Simulation summary

HSEsol run on SrCuScS3 [P21/m] finished: calculated minimum direct energy gap = 1.43 eV, calculated density = 4.01 g/cc, formation energy with respect to competing phases = 14 meV atom⁻¹
r2SCAN+U run on MnO4Ti [Pmmm, no. 47] finished: maximum local magnetic moment = 2.62 Bohr magnetons, saturation magnetic polarisation J_s = 0.00 T, FM stabilisation energy against the most favourable competing order = -8.9 meV per magnetic atom